DFT results

Within r2SCAN+rVV10, the band of the O-H stretch of weakly hydrogen-bonded OH bonded to Si (the lower in wavenumber of 2 such; one mode per cell) at the reacting site before the step O-SiMe3* + MoO2Cl2 → O-MoO2Cl* + SiMe3Cl (earlier: SiMe3(NMe2) binds at O-H and loses NMe2 as HNMe2) on α-cristobalite SiO2(101) surface with 4.9 single silanol groups per nm² (simulation cell of 1.6 nm²) is found to have a mean length of the stretching bonds of 0.968 Å, a Cartesian force constant between the bond's two atoms (along the bond) of 47.1 eV/Å² and a hydrogen-bond length from H to O of 2.34 Å.